Computed values

Ag2CdSiTe4 (space group I-42m), temperature: 300; r2SCAN+rVV10; lattice contribution to the c-axis thermal conductivity at 300 K from Boltzmann transport theory at the r2SCAN level 0.64 W/m-K
orthorhombic CaTa2O6; hybrid DFT (HSE06); theoretical Eg^dir 5.15 eV; theoretical band-gap energy (incl. SOC) 5.13 eV; vs experiment: CaTa2O6 (phase not stated): band gap 4.0 eV
ScMgAl6 (space group Fm-3m, #225); DFT (r2SCAN); average volume per atom 17.2 Å³/atom
CuSbTeSe (space group Cmc21); r2SCAN with independent particles and HSE06's gap, where absorption reaches 1 per μm (remark: by direct transitions alone, 0.07 eV above the indirect gap); photon energy at α = 1 × 10⁴ cm⁻¹ 0.80 eV
KInI2 (space group Pnma); HSE06+D3; average volume per atom 40.3 Å³/atom
LiCu3H4 (space group I-42m, #121); hybrid DFT (HSE06); average volume per atom 8.2 Å³/atom
HgBe4TeSe3 (space group P3m1, #156), temperature: 300; Boltzmann equation in PET-MAD, on a structure that the potential relaxed and DFT didn't; MLIP-BTE ⟨κ_lat⟩ at 300 K 14.98 W/m-K; MLIP-BTE lattice thermal conductivity κL in the best-conducting direction at 300 K 20.60 W/m-K; lowest principal lattice thermal conductivity (LTC) at 300 K from a phonon BTE calculation with a machine learning potential (MLP) 3.73 W/m-K; κph anisotropy ratio (max/min, 300 K, MLFF + BTE) 5.53; κL,avg (300 K, isotopically pure, BTE, MLIP) 18.19 W/m-K; avg. phonon linewidth/frequency (300 K, BTE, ML potential) 0.53 %
AgAuAs2Te2 (space group Cc, #9), temperature: 600, bands: hse06, carriers: holes, doping: 19; strained cells' stresses (r2SCAN+rVV10); AMSET input longitudinal modulus 58 GPa